First-principles data

We ran r2SCAN on Y2Zn (space group I4/mmm) and found that its L* (CIELAB colour) is 75, its a* is -1, its b* is -1 and its C* value in CIELAB color space is 1. We ran r2SCAN on MnPt6Ga (space group P4/mmm) and found that its L* (CIELAB colour) is 81, its a* is 2, its b* is -3 and its C* value in CIELAB color space is 4. We ran r2SCAN on ScPd15Cu4 (space group P4/mmm) and found that its L* (CIELAB colour) is 84, its a* is 1, its b* is 2 and its C* value in CIELAB color space is 2. When La₄Rh₂I (space group R3̄m, No. 166) is calculated with r²SCAN+rVV10, the L* (CIELAB colour) is 69, the a* is 1, the b* is -1 and the C* value in CIELAB color space is 1. We ran r2SCAN on Ca2NiAu3Ga4 (space group P-4m2) and found that its L* (CIELAB colour) is 84, its a* is 1, its b* is 3 and its C* value in CIELAB color space is 3. We ran r2SCAN on TiPd₅Cu₂ (space group Pbam, No. 55) and found that its L* (CIELAB colour) is 85, its a* is 0.00, its b* is 3 and its C* value in CIELAB color space is 3. When Y3Al4Si6 (space group P-3m1) is calculated with r2SCAN, the L* (CIELAB colour) is 74, the a* is 0.00, the b* is -1 and the C* value in CIELAB color space is 1. When SrSc₂Ir₉ (space group R3̄m, No. 166) is calculated with r2SCAN, the L* (CIELAB colour) is 85, the a* is -1, the b* is 3 and the C* value in CIELAB color space is 3. When BaAu₂BiAs (space group P2₁/m, No. 11) is calculated with r²SCAN+rVV10, the L* (CIELAB colour) is 74, the a* is 2, the b* is -1 and the C* value in CIELAB color space is 2. We ran r2SCAN on SrAuGa (space group Imm2, No. 44) and found that its L* (CIELAB colour) is 80, its a* is -3, its b* is -3 and its C* value in CIELAB color space is 4. We ran r2SCAN on SrLaPd₂P₂ (space group P3̄m1, No. 164) and found that its L* (CIELAB colour) is 67, its a* is -4, its b* is 5 and its C* value in CIELAB color space is 7. When La₈AuZn₂ (space group C2/m, No. 12) is calculated with r2SCAN, the L* (CIELAB colour) is 87, the a* is -2, the b* is 2 and the C* value in CIELAB color space is 3. When LaNbPO (space group P4/nmm) is calculated with r2SCAN, the L* (CIELAB colour) is 68, the a* is -4, the b* is -10 and the C* value in CIELAB color space is 11. When CaEu₂AsCl₃ (space group P4/mmm, No. 123) is calculated with r²SCAN+rVV10, the L* (CIELAB colour) is 49, the a* is -1, the b* is 2 and the C* value in CIELAB color space is 2. We ran r2SCAN on Y₂In₂AlSn₃ (space group Pmmm, No. 47) and found that its L* (CIELAB colour) is 87, its a* is -1, its b* is 2 and its C* value in CIELAB color space is 2. When La₂Cu₃Zn (space group Fmmm, No. 69) is calculated with r2SCAN, the L* (CIELAB colour) is 85, the a* is 4, the b* is 22 and the C* value in CIELAB color space is 22. When HfPd₉Ag₂ (space group P4/mmm, No. 123) is calculated with r2SCAN, the L* (CIELAB colour) is 80, the a* is 4, the b* is -2 and the C* value in CIELAB color space is 4. We ran r2SCAN on Pd₉AuAl₂ (space group P4/mmm, No. 123) and found that its L* (CIELAB colour) is 83, its a* is -1, its b* is 6 and its C* value in CIELAB color space is 6. When TbRh₃C (space group Pm3̄m, No. 221) is calculated with r2SCAN, the L* (CIELAB colour) is 79, the a* is -6, the b* is 0.00 and the C* value in CIELAB color space is 6. We ran r2SCAN on Pd₅Pt₂Cu₄ (space group C2/m, No. 12) and found that its L* (CIELAB colour) is 84, its a* is 1, its b* is 5 and its C* value in CIELAB color space is 5. When CaY₂Ag₃ (space group P3̄m1, No. 164) is calculated with r2SCAN, the L* (CIELAB colour) is 71, the a* is -4, the b* is 4 and the C* value in CIELAB color space is 6. We ran r2SCAN on CaAu₆Sn (space group P1̄, No. 2) and found that its L* (CIELAB colour) is 87, its a* is 0.00, its b* is 8 and its C* value in CIELAB color space is 8. We ran r2SCAN on ScZnGa (space group P6₃mc, No. 186) and found that its L* (CIELAB colour) is 77, its a* is 3, its b* is 6 and its C* value in CIELAB color space is 7. We ran r2SCAN on Cu₄Au₃Ga (space group Immm, No. 71) and found that its L* (CIELAB colour) is 84, its a* is 5, its b* is 9 and its C* value in CIELAB color space is 10. When ThAu2Si2 (space group I4/mmm) is calculated with r2SCAN, the L* (CIELAB colour) is 79, the a* is -2, the b* is 0.00 and the C* value in CIELAB color space is 2. When CrBe₁₂ (space group I4/mmm, No. 139) is calculated with r2SCAN, the L* (CIELAB colour) is 74, the a* is 3, the b* is -2 and the C* value in CIELAB color space is 4. We ran r2SCAN on La₂MgRh₄Si₃ (space group P4̄m2, No. 115) and found that its L* (CIELAB colour) is 75, its a* is 0.00, its b* is 0.00 and its C* value in CIELAB color space is 1. We ran r2SCAN on Sr2CoZnN (space group P4/mmm) and found that its L* (CIELAB colour) is 69, its a* is 2, its b* is -5 and its C* value in CIELAB color space is 5. When WC-type MoN (space group P-6m2) is calculated with r2SCAN, the L* (CIELAB colour) is 70, the a* is 12, the b* is 12 and the C* value in CIELAB color space is 17. We ran r2SCAN on Sc3Ga2Ge3 (space group I4cm) and found that its L* (CIELAB colour) is 81, its a* is 0.00, its b* is 2 and its C* value in CIELAB color space is 2. We ran r2SCAN on CaPd₆Au₅ (space group Immm, No. 71) and found that its L* (CIELAB colour) is 79, its a* is 1, its b* is 2 and its C* value in CIELAB color space is 2. When Ca2CuZn6 (space group P-3m1) is calculated with r2SCAN, the L* (CIELAB colour) is 92, the a* is -1, the b* is 5 and the C* value in CIELAB color space is 5.